According to rev-vdW-DF2, the surface reaction NH<sub>3</sub>* + F* → NH<sub>2</sub>* + HF* on an Al/Cu-terminated θ-CuAl<sub>2</sub>(101) slab (remark: this method missed its lab check; a lower minimum lies just before the saddle) has an activation energy relative to the separately adsorbed reactants of 1.35 eV.